r2SCAN+rVV10 predicts that orthorhombic TeO₂ [Pnma, No. 62] has a n(Te 5s) per atom summed over filled states of 1.4, a VBM-referenced center of mass of the occupied Te 5s partial DOS of -8.05 eV, a n(Te 5p) per atom summed over filled states of 1.9, a VBM-referenced center of mass of the occupied Te 5p partial DOS of -4.02 eV, a n(O 2p) per atom summed over filled states of 5.0 and a VBM-referenced center of mass of the occupied O 2p partial DOS of -2.52 eV.
r2SCAN+U gives trigonal AgNi₃O₂F₆ [P3̄m1, No. 164] a n(F 2p) per atom summed over filled states of 5.7 and a fluorine 2p band centre (filled states only, Fermi level at zero) of -4.30 eV.
r²SCAN predicts that monoclinic La₈Co₃Pt₂ [C2/m, No. 12] has a n(Pt 5d) per atom summed over filled states of 8.9 and a platinum 5d band centre (filled states only, Fermi level at zero) of -3.46 eV.
r2SCAN+rVV10 predicts that C24H12F8I2N6O2 [P-1] has a n(C 2p) per atom summed over filled states of 2.5, a VBM-referenced center of mass of the occupied C 2p partial DOS of -5.47 eV, a n(H 1s) per atom summed over filled states of 0.6, a VBM-referenced center of mass of the occupied H 1s partial DOS of -6.31 eV, a n(O 2p) per atom summed over filled states of 4.5 and a VBM-referenced center of mass of the occupied O 2p partial DOS of -4.74 eV.